Calculated properties

[DFT-r2SCAN] CsRbAg₂Br₆ [No. 123], P4/mmm site ordering, fraction of unlike pairs = 67% (remark: doubtful: the cells may differ in a second way, such as a distortion that only some of them made, so their differences needn't come from the stated change): density of states within about 0.4 eV of the Fermi level = 0.273 states/eV per atom, energy relative to the I-4m2 order = 0.834 meV/atom
[LDA (VWN)] GdZrSb [No. 139], under 4 GPa: density of states within about 0.2 eV of the Fermi level = 0.982 states/eV per atom, spin polarisation near the Fermi level = -28.69 %, largest spin moment on one atom = 7.069 μB
[WC] LaFeO₃ [No. 221]: net magnetic moment = 0.59 μB per atom [experimental value: LaFeO3 (orthorhombic perovskite, Pnma): saturation moment per atom 0.0088 μB (single crystal, in a saturating field, weak ferromagnetic moment of canted antiferromagnet)]
[DFT-r2SCAN] Zr₂CoSb [No. 11]: volume = 19.8 Å³ per atom
[DFT-r2SCAN] InGaAlP₃ [No. 156], in the unit cell of InGaAlAs₃: mean distance to the nearest neighbour = 2.472 Å, mean distance from the P site to its 4 nearest neighbours = 2.522 Å
[DFT-r2SCAN] KNaPH [No. 156]: formation energy = -0.42 eV per atom
[LAK] CaNi2AlIn [I-4m2]: density of states within about 0.2 eV of the Fermi level = 0.569 states/eV per atom
[DFT-HSE06] delafossite CuInO₂ [No. 166]: calculated band gap = 1.69 eV
[r²SCAN+D3(BJ)] NaAg₂PS₄ [No. 121]: formation energy = -0.58 eV per atom
[DFT-r2SCAN] Ta₂B [No. 140], uniaxial strain ∥ [100]: +3%: density of states within about 0.2 eV of the Fermi level = 0.445 states/eV per atom, energy relative to the unstrained cell = 16.63 meV/atom, uniaxial stress, positive in tension = 12.74 GPa
[DFT-PBEsol] Mn₈Co₁₀NiPd [No. 139], under 5 GPa: lattice constant a = 3.923 Å, lattice constant c = 28.34 Å, density = 9.090 g/cm³, mean distance to the nearest neighbour = 2.395 Å, shortest distance from Co to its first shell of neighbours = 2.347 Å, longest distance from Co to its first shell of neighbours = 2.798 Å
[SevenNet-l3i5 (machine-learned potential)] TaTiCo₄Al₂ [No. 123]: elastic constant C44 = 73.22 GPa, Poisson's ratio (Hill average) = 0.410, longitudinal speed of sound in a polycrystal = 5.162 km/s, transverse speed of sound in a polycrystal = 2.019 km/s, elastic Debye temperature = 291.1 K
[N12-SX] Ge₃S₂Te₄ [No. 156], under 4 GPa: density of states within about 0.2 eV of the Fermi level = 0.431 states/eV per atom
[PBEsol+SOC] UPd₄Sn [No. 216] (remark: doubtful): net magnetic moment = 0.00 μB per atom
[v2-sregTM] V₂Ti₃Si₄ [No. 14], biaxially strained by +1.5% in the (001) plane: density of states within about 0.4 eV of the Fermi level = 0.548 states/eV per atom
[r²SCAN+rVV10] SnSiC₂ [No. 25]: calculated band gap = 0.00 eV